Mg17YK [R3m, No. 160] by r²SCAN => formation enthalpy 0.02 eV atom⁻¹
V3Sc2O8 [P-1, No. 2] by r²SCAN+U => magnetic moment 0.00 μB per atom
Bi2Ti2CaO [P4/mmm, No. 123] by r²SCAN => magnetic moment 0.00 μB per atom
KAg7P8O28 [C2, No. 5] by r²SCAN => B0 67 GPa
Sr3Al2O6 [I4/mmm] by DD-RSH-CAM with spin-orbit coupling => offset of the lowest direct gap above the band gap calculated with DD-RSH-CAM 0.29 eV
PbIBr2 [C2/m, No. 12] by optB86b-vdW => mass per unit volume 5.17 g/cm3, energy relative to competing phases 52 meV atom⁻¹
Au3LaSi2 [C2/m, No. 12] by r²SCAN+rVV10 => V/N 19.5 Å³/atom
rock-salt SrO [Fm-3m, No. 225], gap: HSE06 by the Bethe-Salpeter equation (on r²SCAN's bands, from HSE06's gap) => E_opt (lowest bright exciton, band gap from HSE06) 4.38 eV
RhFeTc2 [I-4m2, No. 119] by r²SCAN => V/N 13.6 Å³/atom
MoAs2O7 [P21/c] by r²SCAN+D4 => total (electronic + ionic) dielectric constant 7.3
Sn3SrS4 [Pm, No. 6] by r²SCAN+rVV10 => magnetic moment 0.00 μB per atom
(112) Fe2ThSiC surface [Cmcm, No. 63] by RPBE => E_ads(H) from RPBE -0.93 eV
IrFe3 [Fm-3m, No. 225] by r²SCAN => G 95 GPa, Young's modulus (Y) 249 GPa
W5Mo4 [I4/mmm] by r²SCAN => V/N 15.8 Å³/atom
ScCu4Ag [F-43m] by r²SCAN => magnetic moment 0.00 μB per atom
AlAu2LaGe [P4/nmm, No. 129] by r²SCAN => V/N 20.8 Å³/atom